{"compound": "ScAgGa", "space_group": "P31m, no. 157", "system": "neutral antisite Sc on the Ga sublattice (Sc_Ga), supercell of 27 atoms", "method": "r2SCAN", "mean outward shift of the defect site's first shell of neighbours [Å]": 0.171, "largest shift of a host atom [Å]": 0.447}
{"compound": "Ni4AuIn", "space_group": "F-43m, no. 216", "system": "neutral Ni vacancy (V_Ni), supercell of 24 atoms", "method": "r2SCAN", "remark": "doubtful", "mean outward shift of the defect site's first shell of neighbours [Å]": -0.035, "largest shift of a host atom [Å]": 0.043}
{"compound": "K2AgCoH6", "space_group": "P-3m1, no. 164", "system": "neutral antisite Ag on the K sublattice (Ag_K), supercell of 30 atoms", "method": "r2SCAN", "mean outward shift of the defect site's first shell of neighbours [Å]": -0.103, "largest shift of a host atom [Å]": 0.242}
{"compound": "Cd3ZnSe2Te2", "space_group": "Pm, no. 6", "system": "neutral Te vacancy (V_Te) (next to 2 Cd and 2 Zn), supercell of 32 atoms", "method": "r2SCAN", "mean outward shift of the defect site's first shell of neighbours [Å]": -0.103, "largest shift of a host atom [Å]": 1.008}
{"compound": "La2Zn5Al3", "space_group": "P-4m2, no. 115", "system": "neutral Al vacancy (V_Al) (4-fold site), supercell of 40 atoms", "method": "r2SCAN", "mean outward shift of the defect site's first shell of neighbours [Å]": -0.335, "largest shift of a host atom [Å]": 0.339}
{"compound": "RuPt4NiGe4", "space_group": "Amm2, no. 38", "system": "neutral Ge vacancy (V_Ge) (next to 2 Ni, 4 Pt and 2 Ru), supercell of 30 atoms", "method": "r2SCAN", "mean outward shift of the defect site's first shell of neighbours [Å]": -0.015, "largest shift of a host atom [Å]": 0.145}
{"compound": "Sc8C3N", "space_group": "R-3m, no. 166", "system": "neutral C vacancy (V_C), supercell of 24 atoms", "method": "r2SCAN", "mean outward shift of the defect site's first shell of neighbours [Å]": 0.075, "largest shift of a host atom [Å]": 0.077}
{"compound": "Ga4Al3N7", "space_group": "Cm, no. 8", "system": "neutral Ga vacancy (V_Ga) (site 4 of 4), supercell of 28 atoms", "method": "r2SCAN", "mean outward shift of the defect site's first shell of neighbours [Å]": 0.178, "largest shift of a host atom [Å]": 0.204}
{"compound": "Hf3PdNiAuAl3", "space_group": "P3, no. 143", "system": "neutral Hf vacancy (V_Hf), supercell of 27 atoms", "method": "r2SCAN", "mean outward shift of the defect site's first shell of neighbours [Å]": -0.052, "largest shift of a host atom [Å]": 0.207}
{"compound": "Pt9Sn2Bi", "space_group": "P4/mmm, no. 123", "system": "neutral Pt vacancy (V_Pt) (site 1 of 4), supercell of 24 atoms", "method": "r2SCAN", "mean outward shift of the defect site's first shell of neighbours [Å]": -0.013, "largest shift of a host atom [Å]": 0.072}
{"compound": "Ge6C", "space_group": "R3m, no. 160", "system": "neutral C vacancy (V_C) (site 1 of 2), supercell of 42 atoms", "method": "r2SCAN", "mean outward shift of the defect site's first shell of neighbours [Å]": -1.314, "largest shift of a host atom [Å]": 1.314}
{"compound": "In4PAs2Sb", "space_group": "P-42m, no. 111", "system": "neutral antisite As on the P sublattice (As_P), supercell of 32 atoms", "method": "r2SCAN", "mean outward shift of the defect site's first shell of neighbours [Å]": 0.065, "largest shift of a host atom [Å]": 0.065}
{"compound": "Ca4PdAu2Ag", "space_group": "R-3m", "system": "neutral Au vacancy, 32-atom cell", "method": "r2SCAN", "mean outward shift of the defect site's first shell of neighbours [Å]": 0.011, "largest shift of a host atom [Å]": 0.045}
{"compound": "Ti4C2PSe", "space_group": "P-6m2, no. 187", "system": "neutral C vacancy (V_C), supercell of 32 atoms", "method": "r2SCAN", "mean outward shift of the defect site's first shell of neighbours [Å]": 0.089, "largest shift of a host atom [Å]": 0.092}
{"compound": "TaCrP", "space_group": "P31m, no. 157", "system": "neutral Cr vacancy (V_Cr), supercell of 27 atoms", "method": "r2SCAN", "remark": "doubtful", "mean outward shift of the defect site's first shell of neighbours [Å]": -0.027, "largest shift of a host atom [Å]": 0.164}
{"compound": "CsAgAu2Se2", "space_group": "C2/m", "system": "neutral Au vacancy, 36-atom cell", "method": "r2SCAN", "mean outward shift of the defect site's first shell of neighbours [Å]": 0.068, "largest shift of a host atom [Å]": 0.192}